crystal; space group; functional; energy of mixing from CuAlSTe and CuAlSSe in the Ama2 structure [meV/atom]
monoclinic Cu2Al2S2TeSe; Pm; GGA-PBEsol; 2.930